Calculated properties

Task: estimate the r2SCAN meta-GGA result for Eu5O10Se2I3 (C2/m, No. 12).
Answer: volume 19.3 Å3/atom